formula  symmetry  system  functional  ¹⁴N principal hyperfine coupling constant (smallest in magnitude) [MHz]  ¹⁴N principal hyperfine coupling constant (middle by magnitude) [MHz]  ¹⁴N HFC tensor principal value of greatest magnitude [MHz]  core-polarization contribution to the ¹⁴N isotropic hyperfine coupling constant [MHz]
beta-silicon nitride  P6<sub>3</sub>/m, no. 176  pair made of a Mg-for-Si substitution and an O interstitial (Mg<sub>Si</sub>–O<sub>i</sub>), charge -1, spin 1/2, about Cs symmetry, nucleus: N with 1 O at 1.34 Å, 2 Si at 1.79 Å and 1 Mg at 2.22 Å, 1.34 Å from the atom with the most spin  DFT-HSE06  -0.01  -0.13  44.4  -13.8
wurtzite aluminum nitride  P6<sub>3</sub>mc, no. 186  pair made of a Hf-for-Al substitution and an O-for-N substitution (HfAl–ON), charge -1, spin 1/2, about Cs symmetry, nucleus: N with 4 Al at 1.88 to 1.92 Å, 3.53 Å from the atom with the most spin, mean of 2 alike  DFT-HSE06  13.2  13.3  16.4  -0.71
hexagonal gallium nitride  -  pair made of a Mg-for-Ga substitution and a F interstitial (Mg<sub>Ga</sub>–F<sub>i</sub>), charge -1, spin 1/2, about Cs symmetry, nucleus: N with 3 Ga at 1.89 to 1.95 Å, with the most spin  DFT-HSE06  -6.23  -6.41  110  -39.5
hexagonal boron nitride  -  pair made of an Al-for-B substitution and antisite B on the N sublattice (AlB–BN), at the measured lattice, charge -1, spin 1/2, about Cs symmetry, nucleus: N with 3 B at 1.43 to 1.47 Å, 2.51 Å from the atom with the most spin, mean of 2 alike  DFT-HSE06  8.46  8.53  14.1  -1.50